r2SCAN run on Sb2O5 (space group Pbam, #55) finished: electron mass (along a) = 0.15 m_e, electron mass (along b) = 0.18 m_e, electron mass (along c) = 0.18 m_e
r²SCAN+rVV10 run on Ba3GeO (space group Imma) finished: electron mass (along b) = 0.23 m_e, electron mass (along a) = 0.44 m_e, electron mass (along c) = 0.55 m_e
r²SCAN+U run on RbFeRu2O8 (space group C2/m, #12) finished: electron mass (along a) = 1.5 m_e, electron mass (along b) = 4.8 m_e
r²SCAN+U run on K2FeCl2F2 (space group C2/m, #12) finished: electron mass (along b) = 0.85 m_e, electron mass (at 4° from c) = 1.4 m_e, electron mass (at 4° from the normal to the bc plane) = 4.5 m_e
r2SCAN run on Sc6OsO12 (space group R-3, #148) finished: electron mass (in the ab plane) = 3.1 m_e, electron mass (along c) = 3.4 m_e
r2SCAN run on LiSi2N3 (space group Cmc21, #36) finished: electron mass (along c) = 0.42 m_e, electron mass (along b) = 1.1 m_e, electron mass (along a) = 1.7 m_e
r²SCAN+rVV10 run on Tl3Re2NBr10 (space group I4/mmm, #139) finished: electron mass (in the ab plane) = 5.6 m_e, electron mass (along c) = 2.2 m_e
r2SCAN run on CuTcO4 (space group Cmcm, #63) finished: electron mass (along b) = 0.66 m_e, electron mass (along a) = 0.68 m_e, electron mass (along c) = 1.5 m_e